First-principles data

a free-standing (101) film of 3 cation layers cut from tetragonal (P42/nmc) HfO2, indexed on a 3.6 × 3.6 × 5.2 Å cell, in-plane lattice relaxed, with areas as cut, bare | r²SCAN on r²SCAN+rVV10 geometries (remark: not checked against measurements) | polymorph energy of the bulk from which the slab was cut, measured from the monoclinic (P21/c) bulk 147.5 meV per cation
cubic cobalt disilicide [Fm-3m], Ni_Si | PBEsol (remark: not checked against measurements) | E_f − E_f,min for Ni sites, Co-rich limit bounded by zero native defect formation energy 1.82 eV | E_f − E_f,min for Ni sites, Si-rich limit bounded by zero native defect formation energy 3.10 eV | formation energy relative to the most stable Ni site, at the midpoint of the chemical potential range 2.46 eV
amorphous HfO2 sandwiched between TiN(001) electrodes with 5.2 additional O atoms/nm², N vacancy (4.3 Å into the electrode from the electrode's outer plane; nearest its centre are Ti at 2.2 Å, Ti at 2.2 Å and Ti at 2.2 Å) in a stack | PBEsol on r²SCAN geometries (remark: atoms' shifts narrowly missed their lab check; one small model of the interface; the stack has a lower, rebuilt form; includes a wider rearrangement of the stack) | initial-state N 1s binding-energy shift caused by the defect (mean over 3 atoms 3.0 Å from the defect's centre, the 4th highest in value of 6 sorts there) 0.01 eV | initial-state N 1s binding-energy shift caused by the defect (mean over 2 atoms 3.0 Å from the defect's centre, the 3rd highest in value of 6 sorts there) 0.06 eV | initial-state N 1s binding-energy shift caused by the defect (mean over 2 atoms 3.0 Å from the defect's centre, the 2nd highest in value of 6 sorts there) 0.20 eV | defect-induced initial-state N 1s binding-energy shift for one atom 3.0 Å from the defect center (highest value among 6 site types at that distance) 0.33 eV | initial-state N 1s binding energy shift due to the defect, for a single atom 3.1 Å from the defect centre -0.36 eV | initial-state Ti 2p binding energy shift due to the defect, for a single atom 3.5 Å from the defect centre 0.09 eV
reaction of adsorbed hfac with adsorbed N2H4 to give adsorbed Hhfac and adsorbed NH2NH on Cu(111), Hhfac: hexafluoroacetylacetone (enol), hfac: hexafluoroacetylacetonate | r²SCAN+rVV10//rev-vdW-DF2 (remark: the same calculation in rev-vdW-DF2 missed its lab check; a lower minimum lies just before the saddle) | ΔE‡ from the separately adsorbed reactants 0.56 eV
the hcp Ru(0001) / 7.1 O atoms per nm² / fcc Rh(111) junction, listed from the bottom up, strained by up to 0.3%, close-packed rows parallel | RPBE (remark: the same calculation in r2SCAN missed its lab check; an idealized interface; the parted faces rebuild) | W_sep at the weakest cut 1.81 J/m2
Br2 adsorbed on clean cubic TaN(100) (distorted), coverage 0.65 per nm², reacted: split into 2 × Br (on Ta), 1 Br-Br bond opened | r²SCAN+rVV10 (remark: the thin slab distorts; the surface is metastable, as it has a lower form) | summed Bader charge over the original adsorbate atoms -1.24 e | ΔΦ_ads 0.85 eV
Co(CO)3(NO) on α-cristobalite SiO2(101) with 2.4 trimethylsiloxy and 2.4 OH groups per nm², adsorbed without dissociation, 0.61/nm² | ωB97M-V//r²SCAN+rVV10 (remark: not checked against measurements; one of several forms of this termination) | adsorbate binding energy Eb (more negative = stronger binding) -0.57 eV
metal–ligand bond cleavage on Ru(10-15) (Ru(cyclo[CCHCHCHCHCH])(chd)* → Ru(chd)* + cyclo[CCHCHCHCHCH]*), chd: 1,3-cyclohexadiene | optB88-vdW//rev-vdW-DF2 (remark: the same calculation in rev-vdW-DF2 missed its lab check) | activation barrier relative to the adsorbed reactant 1.30 eV
CuAu-type GaInAs2, diffusion of interstitial O, an ordered alloy, path: the lowest for long-range travel within one plane, charge 0 | r²SCAN (remark: a rival form or path lies close; not checked against measurements) | activation volume for migration (positive when the barrier increases with pressure) 1.1 Å^3 | biaxial strain sensitivity of the activation energy for migration, (001) plane, tension positive -39 meV/% | slope of the migration barrier with tensile strain under uniaxial stress along [100] of the tetragonal cell -19 meV/%
Si(100)-(2×1), with one OH and one H on each dimer, and every OH on the same side of the row, reaction MoO2Cl2 → MoOCl2(H)* + O* (in which the surface's Si-Si bond parts, with what it took from the surface in brackets), 1.18 nm² cell | rev-vdW-DF2//r²SCAN+rVV10 (remark: not checked against measurements; other bonds change too) | ΔEr for forming the adsorbed products from the non-interacting reactants -1.81 eV
bare C54-TiSi2(001), reaction Hf(NMe2)4 → Hf(NMe2)3* + NMe2* (Hf(NMe2)4 = tetrakis(dimethylamido)hafnium) at a full inhibitor layer of pyridine (bound by pyridine → C5H4N* + H*; 3.8 per nm²), 1.57 nm² cell | optB88-vdW//r²SCAN+rVV10 (remark: not checked against measurements; an unconfirmed saddle; the inhibitors move aside, over an unknown barrier; the slab has a lower form) | transition-state energy relative to the separated reactants 1.91 eV | ETS − EIS, with the adsorbed state as initial state (IS) 2.84 eV | ΔETS = ETS(with inhibitor) − ETS(without inhibitor), best site on each surface 4.61 eV
reaction NO(g) → N(g) + O(g) | B2GP-PLYP-D3(BJ)//ωB97X-D3(BJ) (remark: not checked against measurements) | BDE at 0 K 6.37 eV